Computed values

1. thallium nickel vanadium bromide (TlNiVBr6) (C2): r2SCAN+U+rVV10 number of electrons in occupied 6s states per Tl atom 2.0, occupied Tl 6s band center relative to the valence band maximum -3.46 eV, number of electrons in occupied 6p states per Tl atom 0.8, number of electrons in occupied 3d states per Ni atom 8.3, occupied Ni 3d band center relative to the valence band maximum -3.59 eV, number of electrons in occupied 3d states per V atom 3.4
2. ScTaNi2Pt4 (Pmm2): r²SCAN number of electrons in occupied 5d states per Pt atom 8.9, band center ε_5d − E_F of occupied Pt states -3.78 eV
3. Tl3PuF7 (Cm): r2SCAN+U number of electrons in occupied 5f states per Pu atom 4.6, occupied Pu 5f band center relative to the valence band maximum -1.38 eV, number of electrons in occupied 2p states per F atom 5.5, occupied F 2p band center relative to the valence band maximum -2.98 eV
4. Ag8In2Ga3 (P2/m): r²SCAN number of electrons in occupied 4s states per Ga atom 1.3, band center ε_4s − E_F of occupied Ga states -6.13 eV, number of electrons in occupied 4p states per Ga atom 2.3, band center ε_4p − E_F of occupied Ga states -3.68 eV
5. Zr-Pd-Zn compound Zr5Pd4Zn (P4/mmm): r²SCAN number of electrons in occupied 4d states per Zr atom 3.0, band center ε_4d − E_F of occupied Zr states -2.26 eV, number of electrons in occupied 4d states per Pd atom 9.2, band center ε_4d − E_F of occupied Pd states -3.87 eV, number of electrons in occupied 3d states per Zn atom 9.9, band center ε_3d − E_F of occupied Zn states -7.39 eV
6. chalcopyrite AgInTe2: r2SCAN+rVV10 number of electrons in occupied 4d states per Ag atom 9.9, occupied Ag 4d band center relative to the valence band maximum -3.88 eV, number of electrons in occupied 5s states per In atom 1.1, occupied In 5s band center relative to the valence band maximum -6.24 eV, number of electrons in occupied 5p states per In atom 1.7, number of electrons in occupied 5s states per Te atom 1.7
7. Mn-Ir-Zn compound MnIrZn4 (Cmcm): r²SCAN number of electrons in occupied 3d states per Mn atom 5.7, band center ε_3d − E_F of occupied Mn states -3.18 eV, number of electrons in occupied 5d states per Ir atom 8.5, band center ε_5d − E_F of occupied Ir states -2.74 eV, number of electrons in occupied 3d states per Zn atom 10, band center ε_3d − E_F of occupied Zn states -7.72 eV
8. Hf-Co-Zn compound Hf3Co2Zn3 (P-62m): r²SCAN number of electrons in occupied 5d states per Hf atom 3.4, band center ε_5d − E_F of occupied Hf states -2.37 eV, number of electrons in occupied 3d states per Co atom 7.9, band center ε_3d − E_F of occupied Co states -2.10 eV, number of electrons in occupied 3d states per Zn atom 9.9, band center ε_3d − E_F of occupied Zn states -7.32 eV
9. strontium lead tin bromide (SrPb2SnBr8) (P2/m): r2SCAN+rVV10 number of electrons in occupied 4p states per Br atom 5.5, occupied Br 4p band center relative to the valence band maximum -2.32 eV
10. Mg-Zr-Ir compound Mg2ZrIr2 (Cmmm): r²SCAN number of electrons in occupied 4d states per Zr atom 3.0, band center ε_4d − E_F of occupied Zr states -3.48 eV, number of electrons in occupied 5d states per Ir atom 8.3, band center ε_5d − E_F of occupied Ir states -2.98 eV
11. Li2Mg2NiRhIn2 (P-4m2): r²SCAN number of electrons in occupied 5p states per In atom 3.0, band center ε_5p − E_F of occupied In states -2.61 eV
12. CuNi2(PO4)2 (P21/c): r2SCAN+U number of electrons in occupied 2p states per O atom 5.1, occupied O 2p band center relative to the valence band maximum -3.61 eV
13. Nb3SeCl7 (P3m1): r2SCAN+rVV10 number of electrons in occupied 4d states per Nb atom 3.9, number of electrons in occupied 4p states per Se atom 4.2, occupied Se 4p band center relative to the valence band maximum -2.61 eV, number of electrons in occupied 3p states per Cl atom 5.3, occupied Cl 3p band center relative to the valence band maximum -4.22 eV
14. Ir-Ga-Al compound Ir2GaAl3 (Pmc2_1): r²SCAN number of electrons in occupied 5d states per Ir atom 8.2, band center ε_5d − E_F of occupied Ir states -3.22 eV, number of electrons in occupied 4s states per Ga atom 1.0, band center ε_4s − E_F of occupied Ga states -6.94 eV, number of electrons in occupied 4p states per Ga atom 2.1, band center ε_4p − E_F of occupied Ga states -4.10 eV
15. Sc2Ta4C3P3 (C2/c): r²SCAN number of electrons in occupied 3d states per Sc atom 2.0, number of electrons in occupied 5d states per Ta atom 3.8, number of electrons in occupied 2p states per C atom 3.4, band center ε_2p − E_F of occupied C states -3.90 eV, number of electrons in occupied 3p states per P atom 3.8, band center ε_3p − E_F of occupied P states -3.51 eV
16. strontium thorium telluride (Sr3ThTe7) (Imm2): r2SCAN+rVV10 number of electrons in occupied 6d states per Th atom 2.5, number of electrons in occupied 5f states per Th atom 0.6, band center ε_5f − E_F of occupied Th states -1.18 eV, number of electrons in occupied 5s states per Te atom 1.8, band center ε_5s − E_F of occupied Te states -10.36 eV, number of electrons in occupied 5p states per Te atom 4.7
17. C14H15NO2S (P-1): r2SCAN+rVV10 number of electrons in occupied 2p states per C atom 2.9, occupied C 2p band center relative to the valence band maximum -4.10 eV, number of electrons in occupied 1s states per H atom 0.7, occupied H 1s band center relative to the valence band maximum -5.15 eV, number of electrons in occupied 2p states per O atom 4.8, occupied O 2p band center relative to the valence band maximum -3.25 eV
18. KCuCrSe2S (P2_1/m): r²SCAN number of electrons in occupied 4p states per Se atom 4.8, band center ε_4p − E_F of occupied Se states -2.74 eV, number of electrons in occupied 3p states per S atom 4.7, band center ε_3p − E_F of occupied S states -2.78 eV
19. Zr-Ag-Ga compound Zr3Ag2Ga4 (C2/m): r²SCAN number of electrons in occupied 4p states per Ga atom 2.4, band center ε_4p − E_F of occupied Ga states -3.02 eV
20. thallium scandium gallium bromide (TlScGa2Br6) (R3): r2SCAN+rVV10 number of electrons in occupied 4p states per Ga atom 0.9, number of electrons in occupied 4p states per Br atom 5.4, occupied Br 4p band center relative to the valence band maximum -2.63 eV
21. yttrium zinc telluride (Y5ZnTe4) (I4/m): r2SCAN+rVV10 number of electrons in occupied 4d states per Y atom 2.2, band center ε_4d − E_F of occupied Y states -2.63 eV, number of electrons in occupied 3d states per Zn atom 9.9, band center ε_3d − E_F of occupied Zn states -6.96 eV, number of electrons in occupied 5s states per Te atom 1.6, band center ε_5s − E_F of occupied Te states -12.58 eV
22. Ba-Rh-Zn compound Ba2RhZn (P2_1/m): r²SCAN number of electrons in occupied 5p states per Ba atom 6.0, band center ε_5p − E_F of occupied Ba states -14.12 eV, number of electrons in occupied 4d states per Rh atom 9.0, band center ε_4d − E_F of occupied Rh states -1.82 eV, number of electrons in occupied 3d states per Zn atom 10, band center ε_3d − E_F of occupied Zn states -7.30 eV
23. Y-Zr-Ti compound YZr2Ti2 (P4/mbm): r²SCAN number of electrons in occupied 4d states per Y atom 2.0, band center ε_4d − E_F of occupied Y states -1.40 eV, number of electrons in occupied 4d states per Zr atom 3.2, band center ε_4d − E_F of occupied Zr states -1.27 eV, number of electrons in occupied 3d states per Ti atom 2.9, band center ε_3d − E_F of occupied Ti states -1.12 eV
24. C8H21NO4S (P-1): r2SCAN+rVV10 number of electrons in occupied 2p states per C atom 3.2, occupied C 2p band center relative to the valence band maximum -3.51 eV, number of electrons in occupied 1s states per H atom 0.7, occupied H 1s band center relative to the valence band maximum -4.68 eV, number of electrons in occupied 2p states per O atom 4.9, occupied O 2p band center relative to the valence band maximum -2.71 eV
25. Ca-Ga-Sn compound CaGaSn (P6_3/mmc): r²SCAN number of electrons in occupied 4s states per Ga atom 1.2, band center ε_4s − E_F of occupied Ga states -7.15 eV, number of electrons in occupied 4p states per Ga atom 2.4, band center ε_4p − E_F of occupied Ga states -3.58 eV, number of electrons in occupied 5s states per Sn atom 1.4, band center ε_5s − E_F of occupied Sn states -7.93 eV
26. C5H5NO3S (P21/c): r2SCAN+rVV10 number of electrons in occupied 2p states per C atom 2.8, occupied C 2p band center relative to the valence band maximum -4.97 eV, number of electrons in occupied 1s states per H atom 0.6, occupied H 1s band center relative to the valence band maximum -6.23 eV, number of electrons in occupied 2p states per O atom 4.9, occupied O 2p band center relative to the valence band maximum -2.44 eV
27. scandium cobalt silicide (ScCo6Si6) (P6/mmm): r²SCAN number of electrons in occupied 3d states per Sc atom 2.1, band center ε_3d − E_F of occupied Sc states -3.20 eV, number of electrons in occupied 3d states per Co atom 8.0, band center ε_3d − E_F of occupied Co states -2.13 eV, number of electrons in occupied 3p states per Si atom 2.9, band center ε_3p − E_F of occupied Si states -4.56 eV
28. Y-Ga-Al compound YGa5Al (P4/mmm): r²SCAN number of electrons in occupied 3p states per Al atom 2.1, band center ε_3p − E_F of occupied Al states -4.18 eV
29. yttrium aluminum oxide (Y3AlO) (Cmcm): r²SCAN number of electrons in occupied 4d states per Y atom 1.9, band center ε_4d − E_F of occupied Y states -1.82 eV, number of electrons in occupied 3p states per Al atom 2.4, band center ε_3p − E_F of occupied Al states -1.63 eV, number of electrons in occupied 2p states per O atom 4.9, band center ε_2p − E_F of occupied O states -5.81 eV
30. Ba-Ni-Zn compound BaNi2Zn (R-3m): r²SCAN number of electrons in occupied 5p states per Ba atom 6.0, band center ε_5p − E_F of occupied Ba states -13.91 eV, number of electrons in occupied 3d states per Ni atom 9.1, band center ε_3d − E_F of occupied Ni states -1.62 eV, number of electrons in occupied 3d states per Zn atom 10, band center ε_3d − E_F of occupied Zn states -7.24 eV
31. zirconium nickel silicide (ZrNiSi2) (Immm): r²SCAN number of electrons in occupied 4d states per Zr atom 3.3, band center ε_4d − E_F of occupied Zr states -3.06 eV, number of electrons in occupied 3d states per Ni atom 8.9, band center ε_3d − E_F of occupied Ni states -3.29 eV, number of electrons in occupied 3p states per Si atom 2.9, band center ε_3p − E_F of occupied Si states -4.43 eV
32. Sc2Ti4Al3C3 (C2/c): r²SCAN number of electrons in occupied 2p states per C atom 3.4, band center ε_2p − E_F of occupied C states -3.06 eV